Calculated properties

Formula & Space group & System & Method & μh (300 K, directional average) [cm²/(V s)] & Mean in-plane hole mobility at 300 K (plane of strain) [cm²/(V s)] \\
\hline
GaBP₂ & P4̄m2 & +2% biaxial strain in the (001) plane & PBEsol on HSE06 bands + SOC & 599.6 & 563.9 \\